DFT results

formula & symmetry & lab value & theory & remark & formation enthalpy [eV per atom] \\
\hline
trigonal ZrSnSe2Te2 & P3m1 & - & r2SCAN+rVV10 & - & -0.79 \\
tetragonal LaSc2Al3 & P4/mmm & - & PET-OMat-S (machine-learned potential) & - & -0.41 \\
tetragonal Fe6AlGaSi4 & I4/mmm & - & PET-OMat-S (machine-learned potential) & - & -0.43 \\
BaMg2In2 & I4/mmm & - & HSE06 & - & -0.37 \\
tetragonal TiCuGeSi & P4/nmm & - & r²SCAN & - & -0.38 \\
trigonal LiPd2Au9 & P-3m1 & - & PBEsol & - & -0.18 \\
cubic Cu3AsSe4 & P-43m & Cu3AsSe4 (I-42m): formation enthalpy -157.2 kJ/mol (298 K, EMF) & TPSS & - & -0.07 \\
rhombohedral AuSn2 & R-3m & AuSn2 (Pbca): formation enthalpy -10.14 kcal/mol (298.15 K) & r2SCAN+rVV10 & - & -0.06 \\
tetragonal TaRu2Si & P4/mmm & - & SCAN+rVV10 & - & -0.62 \\
HgPb2Sn3Te6 & C2/m & - & PBEsol & - & -0.27 \\
hexagonal Sr3ZnMg3Si2 & P-62m & - & MACE-MPA-0 (machine-learned potential) & - & -0.29 \\
NiZnAl & Pmmm & - & SevenNet-0 (machine-learned potential) & doubtful: it relaxed to a cell whose proportions differ from the given one's by over 8% & -0.37 \\
rhombohedral ScIn3Te6 & R3 & - & SevenNet-l3i5 (machine-learned potential) & - & -0.45 \\
rhombohedral In4S3SeTe2 & R3m & - & rVV10 & - & -0.43 \\
rhombohedral Al2AsSb & R3m & - & HSE06 & doubtful: it includes the strain energy of another functional's geometry & -0.42 \\
orthorhombic MnPt3O6 & Cmmm & - & r2SCAN+rVV10 & not the ground state & -0.98 \\